First-principles data

dissociative attachment (e + SnCl → Sn⁻ + Cl, gas phase)
functional: CCSD(T)//ωB97X-D3(BJ)
remark: not checked against measurements
thermodynamic threshold energy at 0 K: 2.57 eV

isolated system of one neutral hydrogen atom and one neutral copper atom, lowest electronic state found, interaction energy divided by the bare nuclear Coulomb repulsion
functional: scalar-relativistic r²SCAN
remark: not checked against measurements
screening function at an interatomic distance of 0.05 Å: 0.688
screening function at an interatomic distance of 0.07 Å: 0.606
screening function at an interatomic distance of 0.1 Å: 0.510
screening function at an interatomic distance of 0.125 Å: 0.448
screening function at an interatomic distance of 0.15 Å: 0.396
screening function at an interatomic distance of 0.2 Å: 0.309

isolated system of one neutral vanadium atom and one neutral iodine atom, pair energy minus the sum of the isolated-atom energies, lowest state found
functional: scalar-relativistic MP2
remark: not checked against measurements; less sure, as one determinant describes the pair poorly
two-body interaction energy at 2.2 Å separation: -2.101 eV

aqueous half-reaction [Cu(H2NSO3)(H2O)5]⁺ + e⁻ ⇌ [Cu(H2NSO3)(H2O)3] + 2 H2O, ligand, in any protonation state: sulfamate
functional: r²SCAN-D4/SMD//B3LYP-D4 with 12 explicit outer waters
remark: the method's mean absolute error on like measurements is 0.30 V
E°_red (vs. SHE): 0.14 V

single Au adatom on 4% biaxially tensile-strained freestanding monolayer 2H-WS$_{2}$
functional: HSE06 hybrid DFT
remark: not checked against measurements
binding energy of the free neutral atom to the sheet (positive if bound): 0.40 eV

cleavage of the Sc–O bond by aqueous HF$_{2}$⁻ in the Sc(OH)$_{2}$(H$_{2}$O)-OSc(OH)$_{2}$(H$_{2}$O) cluster model of Sc$_{2}$O$_{3}$, 3 additional explicit water molecules, 1 M etchant, pathway in which the metal first binds the incoming group
functional: LC-ωPBE-D3(BJ)/SMD//B3LYP-D4
remark: this method missed its lab check; the change with temperature is unreliable; the metal has fewer neighbors than in many solids, so may react far more easily than its film; the metal may hold too few waters; ωB97M-V's barriers on metals are below measured ones; forms with a further bridge, which can be much lower, were left out
decadic logarithm of the Eyring–Polanyi rate per bond in s⁻¹ at 80 °C with etchant at 1 mol dm⁻³: 5.1

amorphous multicomponent oxide with In, Ga and Zn cations in a mole ratio of 5:1:3, In atom (bonded to 5 O; 2.75 Å from the defect) at interstitial H (charge -1; as a hydroxyl; nearest metals Zn at 2.4 Å, Ga at 2.5 Å, In at 2.6 Å, In at 2.7 Å and In at 2.8 Å)
functional: HSE06 on r²SCAN geometries
remark: such values missed their lab check, which had only other elements; a learned potential made the glass; metals trap two of the electrons, and in HSE06 such forms are almost never as stable as charge +1
QCC C_Q for In-115: -398 MHz

InP(001)-(2×2), H-covered, neutral S atom on P's site, one hydrogen atom per dimer, 1.39 nm² surface cell
functional: r²SCAN+rVV10
average S–host bond length for S in the third atomic layer: 2.61 Å
mean length of the S atom's bonds to the host (in the fifth atomic layer): 2.64 Å
mean length of the S atom's bonds to the host (in the seventh atomic layer): 2.65 Å
mean length of the S atom's bonds to the host (in the ninth atomic layer): 2.63 Å

wurtzite GaN with Sr on 8.33% of the cation sites and Si on 8.33% of the cation sites, stress-free, one quasi-random Ga40Sr4Si4N48 cell, single domain
functional: HSE06 hybrid DFT
remark: not checked against measurements
C$_{11}$: 308 GPa
C$_{12}$: 120 GPa
C$_{13}$: 101 GPa
C$_{33}$: 327 GPa
C$_{44}$: 84 GPa

a-SiC:H with 42 at.% H (modeled as Si$_{40}$C$_{44}$H$_{60}$), reaction Si-H + H2 → Si-H + H2 of one molecule with one Si-H bond, for one representative 1.48 Å bond, attacked Si with Si–H 1.48 Å and Si–C 1.85, 1.87 and 1.89 Å, leaving H bonded to 1 Si
functional: r²SCAN+rVV10
remark: barely checked against measurements; the glass is a bond-switching model; other bonds change too; probably about 0.2 eV too low, to judge by coupled cluster on molecules
reaction barrier measured from the free molecule and the empty glass: 2.70 eV
E$_{a}$ (from the molecule's lowest state next to the bond): 2.80 eV

amorphous In-Ga-Zn oxide (In:Ga:Zn = 1:3:2), In atom (neighbours O at 2.05, 2.07, 2.14, 2.15 and 2.40 Å; nearest metal In at 3.35 Å; 4.3 Å from the defect) at an O vacancy (charge +1; the missing O was bonded to 2 Ga and 1 Zn; nearest metals Ga at 1.7 Å, Ga at 1.8 Å, Zn at 2.0 Å, Ga at 2.7 Å and Zn at 3.4 Å)
functional: r2SCAN meta-GGA
remark: not checked against measurements; a learned potential made the glass; this method's Ga and In couplings were 30 to 70% too small in two measured radicals; the isotropic part lacks core polarization; this form is never the stable one in HSE06
isotropic ¹¹⁵In HFCC: 48.6 MHz
principal value of A(¹¹⁵In) with the smallest magnitude: 47.4 MHz
principal ¹¹⁵In hyperfine coupling constant of intermediate magnitude: 47.7 MHz
largest-magnitude eigenvalue of the In-115 hyperfine matrix: 50.8 MHz

the gas-phase ion-pair formation e⁻ + VI2 → VI⁺ + I⁻ + e⁻
functional: ωB97M-V//ωB97X-D3(BJ)
remark: not checked against measurements
thermodynamic threshold energy at 0 K: 7.54 eV

gas-phase dissociative ionization e⁻ + AsH(OMe) → AsH⁺ + OCH3 + 2 e⁻
functional: PBE0-D3(BJ)//ωB97X-D3(BJ)
remark: not checked against measurements
thermodynamic threshold energy at 0 K: 12.30 eV

the gas-phase dissociative ionization e⁻ + SiH2Br → SiH2⁺ + Br + 2 e⁻
functional: B2GP-PLYP-D3(BJ)//ωB97X-D3(BJ)
remark: not checked against measurements
thermodynamic threshold energy at 0 K: 11.95 eV

amorphous In-Ga-Zn oxide (In:Ga:Zn = 2:1:2), O atom (bonded to 1 In, 1 Ga and 1 Zn; 2.80 Å from the defect) at interstitial H (charge +1; as a hydroxyl; nearest metals Zn at 2.5 Å, Zn at 2.5 Å, Zn at 2.5 Å, In at 2.6 Å and In at 2.7 Å)
functional: LAK on r²SCAN geometries
remark: such values missed their lab check; a learned potential made the glass; the structure isn't a minimum in HSE06
¹⁷O quadrupole coupling constant (C_Q): 3.80 MHz

O-site vacancy in 1:1 Ga:Zn amorphous oxide (cation atomic ratio)
functional: r2SCAN meta-GGA
remark: a learned potential made the glass; not checked against measurements; the RPA puts such levels lower in energy
std. dev. of the charge-state transition level ε(+2/0) over sites: 0.41 eV
site-to-site standard deviation of the +2/0 thermodynamic transition level, allowing any energy-lowering hop in each charge state: 0.33 eV
site-to-site spread (SD) of the +2/0 CTL, both charge states held at one site: 0.34 eV

C interstitial impurity inside a free-standing trigonal-prismatic (2H) WSe$_{2}$ monolayer
functional: rev-vdW-DF2
favored charge state with the Fermi energy at the gap centre: 0.00 e

Al(CH$_{3}$CH(CH$_{2}$)CH$_{3}$)3 on Al-terminated Al$_{3}$Ti(110)
functional: rev-vdW-DF2
remark: this method missed its lab check
adsorbate binding energy (negative = attractive): -1.11 eV
reaction energy of formation from solid aluminum, gaseous CH$_{4}$ and gaseous H$_{2}$: 6.69 eV

the reaction CH3C(C)CH3* → CH3C(C)CH2* + H* on Ru(10-11)
functional: r²SCAN+rVV10//rev-vdW-DF2
remark: the same calculation in rev-vdW-DF2 missed its lab check
E$_{a}$ from the adsorbed reactant: 0.23 eV

Mo5Si3 in I4/mcm
functional: RPBE + defect scattering theory
remark: not checked against measurements; this defect holds the excess only below a site fraction of about 6e-06 at 400 °C
residual resistivity per at.% of excess Si, dilute limit, with Mo vacancies on the 4b Mo site: 110 micro-ohm cm

adsorbed OSiO on the Si-terminated (011) facet of PtSi (axes chosen so that b < a < c)
functional: optB88-vdW//rev-vdW-DF2
remark: the same calculation in rev-vdW-DF2 missed its lab check
ΔE$_{f}$ (vs. H$_{2}$O(g), SiH$_{4}$(g), H$_{2}$(g)): -3.27 eV

the Os-rich antiphase boundary on (1 0 0) with displacement vector 1/2[1 -1 1] in CsCl-type OsAl
functional: DFT (PBEsol)
remark: not checked against measurements
anti-phase boundary energy with μ_Al set to that of elemental aluminum: 1.724 J/m2

V$_{2}$P in Pnma, orthorhombic
functional: r²SCAN+rVV10//rev-vdW-DF2
remark: not checked against measurements
ΔH$_{f}$(298 K) from V(s) and P(s, black), harmonic approximation: -0.886 eV per atom

substrate-free 1L 1T-ZrSe$_{2}$ containing an intralayer Zr interstitial
functional: r²SCAN+rVV10
remark: a shallow level, mostly set by the cell's size; depends on the cell's size; the same atoms are lower as another defect; such values missed their lab check
transition level ε(0/+) measured from the VBM: 0.71 eV
donor ionization energy (0/+): 0.13 eV
ε(+1/0) − E$_{vac}$: -5.28 eV

gas-phase fragmentation of the RuO$_{3}$F$_{2}$⁻ anion to F⁻ and neutral RuO$_{3}$F
functional: ωB97M-V//ωB97X-D3(BJ)
remark: not checked against measurements; the double hybrid and the other functionals disagree; unsure, as CCSD(T) disagrees; spin-contaminated
dissociation energy at 0 K: 3.41 eV

the gas-phase dissociative ionization e⁻ + VCl → V⁺ + Cl + 2 e⁻
functional: PBE0-D3(BJ)//ωB97X-D3(BJ)
remark: not checked against measurements
thermodynamic threshold energy at 0 K: 11.04 eV

methylated a-SiO$_{2}$ (SiOCH model) with 2.8 Si-CH$_{3}$ and 1.4 OH per nm², reaction Ru(tmm)(CO)3 → Ru(tmm)(CO)2* + CO (Ru(tmm)(CO)3 = tricarbonyl(trimethylenemethane)ruthenium) at a full inhibitor layer of octylphosphonic acid (bound by OctPO3H2 + OH* → PC8H18O3* + H2O; 0.7 per nm²), surface cell area 1.45 nm², p = 10 Pa
functional: transition-state theory on r²SCAN+rVV10
remark: not checked against measurements; a spectator ligand has slipped on or left its metal; from a constrained structure, not a true saddle; one patch of a glass that a learned potential made; the constraint may raise the top; the slab may have a lower form; the true top may be higher; with estimated vibrations
log10(net TOF / s⁻¹) at 150 °C, without competing reactions: -22.6
log10(net TOF / s⁻¹) at 250 °C, without competing reactions: -18.4
log10(net TOF / s⁻¹) at 350 °C, without competing reactions: -15.5

rock salt GaN with Yb on 33.3% of the cation sites, stress-free, one quasi-random Ga32Yb16N48 cell
functional: r²SCAN+rVV10
remark: not checked against measurements
cell length a: 4.488 Å

CH$_{3}$C(CH$_{2}$)(CH$_{3}$)N* → CH$_{3}$C(CH$_{3}$)N* + CH$_{2}$* on Mo(110)
functional: rev-vdW-DF2
remark: this method missed its lab check
E$_{a}$ from the adsorbed reactant: 0.54 eV

polar orthorhombic (Pca21) ZrO2 with N on 3.12% of the anion sites and F on 3.12% of the anion sites, zero external stress, Zr$_{32}$O$_{60}$N$_{2}$F$_{2}$ periodic cell, one domain, index 1 for the long axis and 3 for the polar axis, pointing along P relative to fluorite
functional: r2SCAN meta-GGA
remark: not checked against measurements
piezoelectric coefficient e$_{33}$: -1.18 C m⁻²
piezoelectric coefficient e$_{31}$: -1.79 C m⁻²
piezoelectric coefficient e$_{32}$: -1.73 C m⁻²
piezoelectric coefficient e$_{15}$: -0.31 C m⁻²
piezoelectric coefficient e$_{24}$: 0.66 C m⁻²

one Cr atom on substrate-free monolayer 1H-MoS$_{2}$ with an isolated O_S point defect in the top S sublayer, at the highest point of the minimum-energy path through the sheet
functional: r²SCAN+rVV10
remark: the path crosses beside the opening
sheet deformation energy: 6.01 eV

gas-phase dissociative attachment (e + Ga(SiH$_{3}$) → SiH$_{3}$ + Ga⁻)
functional: PBE0-D3(BJ)//ωB97X-D3(BJ)
remark: not checked against measurements; an atom's spin-orbit lowering may be too small
thermodynamic threshold energy at 0 K: 1.91 eV